Simulation summary

With r2SCAN+rVV10, we obtain for the reaction B2H6(g) → BH3* + BH3(g) (dissociative adsorption; one BH3 stays on the B atom) at the two atoms of one dimer (bare Ge and bare B) on otherwise H-covered Ge(001)-2×1 (2.56 nm² cell) a d_B-B (new bond, final state) of 1.86 Å.